Calculated properties

According to MACE-MPA-0 (machine-learned potential), Al₃In₂N₆Sc (P3m1, trigonal) has a lowest optical phonon at the zone centre (negative if imaginary) of 46.37 cm⁻¹.
At the SevenNet-0 (machine-learned potential) level, CoRh (P6̄m2, hexagonal) shows a lowest optical phonon at the zone centre (negative if imaginary) of 110.5 cm⁻¹.
According to DFT-PBEsol, rock-salt ZrN (Fm-3m) (+2.4% biaxial strain in the (001) plane, other dimensions held) has a lowest optical phonon at the zone centre (negative if imaginary) of 434.3 cm⁻¹.
According to PET-OMat-S (machine-learned potential), Cd₃SSeTe (P3m1, trigonal) has a lowest optical phonon at the zone centre (negative if imaginary) of 27.18 cm⁻¹.